| Compound | System | Functional | Remark | Work function Φ [eV] |
|---|---|---|---|---|
| Mo2SSeTe2 | substitutional Cl on the Se site in a sheet, 1 in every 6 substituted | DFT-LDA | doubtful | 4.09 |